rhombohedral Ca4P2BrI (R-3m, #166); PBEsol; ΔE_f: -1.57 eV/atom
tetragonal TiGe (P4/mmm, #123); PBEsol; density of electronic states g(E) within roughly 0.2 eV on either side of the Fermi level: 0.593 states/eV per atom; average Fermi velocity: 4.273 10⁵ m/s
tetragonal Sn2Co4CuMn (P4/mmm, #123), +1.5% biaxial strain in the (001) plane; PBEsol; density of electronic states g(E) within roughly 0.4 eV on either side of the Fermi level: 0.905 states/eV per atom; spin polarization near the Fermi level: -14.99 %; largest local magnetic moment (spin contribution): 3.079 μ_B; strain energy per atom: 0.164 meV per atom; mean in-plane normal stress in the tension-positive convention: 0.393 GPa
Sc4ZnCdGa2 (P4/mmm); r2SCAN-L (remark: doubtful: it includes the strain energy of another functional's geometry); ΔE_f: -0.48 eV/atom
tetragonal Fe4ZrHf3 (P4/mmm, #123); r²SCAN; length of lattice vector a: 3.127 Å; c-axis lattice parameter: 12.51 Å; volumetric mass density: 11.54 g/cm3; mean NN distance: 2.703 Å
tetragonal BiTi2Nb2Sb (I4mm, #107); PET-MAD-S 1.6 (machine-learned potential); minimum optical phonon frequency ω_min at the Γ point (imaginary modes negative): 66.90 cm-1
monoclinic PtNb (P2/m, #10); PBEsol; volume: 15.8 A^3/atom
MoAg (Pmma); LDA; volume: 15.4 A^3/atom
triclinic C7H8O2S (P-1, #2); HSE06+D3; calculated minimum direct energy gap: 3.768 eV
trigonal AuCuKFrTe2 (P3m1, #156); r²SCAN; volume: 33.5 A^3/atom
monoclinic Al8AgNiPt2 (P2/m, #10); r²SCAN; density of electronic states g(E) within roughly 0.4 eV on either side of the Fermi level: 0.317 states/eV per atom
CsCl-type AlRe; PBEsol; density of electronic states g(E) within roughly 0.2 eV on either side of the Fermi level: 1.028 states/eV per atom; average Fermi velocity: 5.691 10⁵ m/s
tetragonal Ni3CoRu6 (P4mm, #99); SevenNet-l3i5 (machine-learned potential); bulk modulus B: 235 GPa
β-tin Si (I41/amd); LDA; density of electronic states g(E) within roughly 0.4 eV on either side of the Fermi level: 0.356 states/eV per atom; E − E(Pm-3m): -60.57 meV per atom
Hf4CP (I41md); optB86b-vdW; density of electronic states g(E) within roughly 0.4 eV on either side of the Fermi level: 0.467 states/eV per atom
stannite SnCdCu2S4, +1% uniaxial strain along [110]; SOGGA; volume: 20.5 A^3/atom